Computed values

Task: estimate the r2SCAN meta-GGA result for cubic perovskite barium titanium oxide (remark: doubtful: it includes the strain energy of another functional's geometry).
Answer: energy relative to the P4mm structure 6.47 meV/atom